Computed values

r²SCAN+rVV10 run on C9H9NNaO7PS (P-1, No. 2) finished: ⟨q_Bader⟩(S) = 0.16 e
r²SCAN shifted to the HSE06 gap run on SrAlB3O7 (Cmme, No. 67) finished: static refractive index n(0) = 1.70, electronic dielectric constant = 2.89, n at 589 nm = 1.71, long-wavelength refractive-index anisotropy = 0.006, birefringence at 589 nm = 0.005, constringence = 100
r2SCAN run on Zr4SbN2S (P-6m2, No. 187) finished: average atomic basin volume of zirconium from Bader analysis = 13.5 Å^3, average atomic basin volume of antimony from Bader analysis = 27.9 Å^3, average atomic basin volume of nitrogen from Bader analysis = 13.1 Å^3, average atomic basin volume of sulfur from Bader analysis = 21.6 Å^3
r2SCAN run on Y3RuSn3 (C2/m), 99Ru Mössbauer spectrum finished: δ(Ru) relative to metallic Ru = -0.37 mm/s, nuclear quadrupole coupling constant of ruthenium = 0.39 mm/s, ruthenium electric field gradient (Vzz) = 4.99 ×10²¹ V/m², ηQ(Ru) = 0.01